Formula, Case, Method, Remark, Result
bare Cu(111), "RuO4 adsorbed on a full inhibitor layer of 1-octanethiol (bound by OctSH → C8H17S* + ½ H2; 6.1 per nm²), less one molecule per cell,, 1.48 nm² cell", optB88-vdW//r2SCAN+rVV10, not checked against measurements, "molecular E_ads, negative for exothermic adsorption -2.65 eV"
non-crystalline HfO2 with 6.7 surface OH groups per square nanometer, "trimethylgallium adsorbed on a full inhibitor layer of butanethiol (bound by BuSH + OH* → C4H9S* + H2O; 3.3 per nm²), surface cell area 1.19 nm², p = 10 Pa", transition-state theory on r2SCAN+rVV10, not checked against measurements; one patch of a glass that a learned potential made; with estimated vibrations, "log10 of the fractional coverage of physisorbed or chemisorbed intact molecules in equilibrium with the gas at 250 °C, not counting reactions -6.4"
clean TiN(100) surface, "RuO4 adsorbed on a full inhibitor layer of methanesulfonic acid (bound by MeSO3H → CH3SO3* + ½ H2; 5.6 per nm²), lateral cell area: 1.78 nm²", r2SCAN+rVV10, "not checked against measurements; its electronic state is in doubt; the adsorbed precursor is ionized, so this holds only at about one per cell", "molecular E_ads, negative for exothermic adsorption -0.74 eV"
non-crystalline SiO2 with 4.1 surface OH groups per square nanometer, "reaction C8H11O2Si* + H2O → C8H12O3Si + H* at a full inhibitor layer of trimethoxy(phenyl)silane (bound by SiPh(OMe)3 + H* → SiC8H11O2* + CH4O; 2.1 per nm²), lateral cell area: 1.45 nm²", rev-vdW-DF2//r2SCAN+rVV10, r2SCAN+rVV10 missed its lab check on layers' densities and losses; a higher saddle may lie on the way; one patch of a glass that a learned potential made; the slab has a lower form, "ETS − EIS, with the adsorbed state as initial state (IS) 1.60 eV; ETS relative to the separated reactants 0.92 eV"
"W(110), with half a layer of O in threefold hollows (2×1)", "MoO2Cl2 adsorbed on a full inhibitor layer of (dimethylamino)trimethylsilane (bound by SiMe3(NMe2) → SiC3H9* + C2H6N*; 1.2 per nm²), less one molecule per cell,, 1.70 nm² cell", transition-state theory on r2SCAN+rVV10, not checked against measurements; with estimated vibrations, "molecular desorption activation energy from the local Arrhenius slope at 400 °C 2.31 eV; lg(A/s⁻¹) for desorption of the undissociated molecule, T = 400 °C 18.3; base-10 logarithm of the rate constant for desorption of the intact molecule in s⁻¹ at 250 °C -4.0; base-10 logarithm of the rate constant for desorption of the intact molecule in s⁻¹ at 400 °C 1.0; base-10 logarithm of the rate constant for desorption of the intact molecule in s⁻¹ at 550 °C 4.1"
clean (0001) facet of Ru, "reaction C4H11O3Si* + H2O → Si(nBu)(OH)3 + OH* at a full inhibitor layer of butyltrihydroxysilane (bound by Si(nBu)(OH)3 → SiC4H11O3* + ½ H2; 5.1 per nm²), surface cell area 1.57 nm², p = 10 Pa", transition-state theory on rev-vdW-DF2//r2SCAN+rVV10, r2SCAN+rVV10 missed its lab check on layers' densities and losses; a lower path may exist; an upper limit, log10 of the reaction probability per surface collision at 250 °C -9.7